Simulation summary

MnZn₁₅Ag₁₆F₄₈ (I4/mmm)
functional: r2SCAN
remark: the magnetic order is undecided
net magnetization: 0.06 μ_B/atom

V₂Ba₃O₇ (I4/mmm)
functional: r2SCAN
bulk modulus B0: 127 GPa

SnTa (Pmmm)
functional: r2SCAN
formation energy from the elements: 0.10 eV/atom

InFr₅Te₄ (I222)
functional: r2SCAN+rVV10
bulk modulus B0: 9 GPa

Mo₂MgCuN₃ (P3m1)
functional: r2SCAN
formation energy from the elements: -0.71 eV/atom

TiCuBiO₄ (Pmc2₁)
functional: r2SCAN+rVV10
calculated lowest direct bandgap: 1.98 eV

Sc₂Mn₂Zn₆Cd₄LuTl₃S₁₈ (P3̄m1)
functional: r2SCAN
bulk modulus B0: 62 GPa

HfNiSe₄ (P1̄)
functional: r2SCAN+rVV10
maximum local moment m_max: 1.20 Bohr magnetons
magnetic polarization J: 0.00 T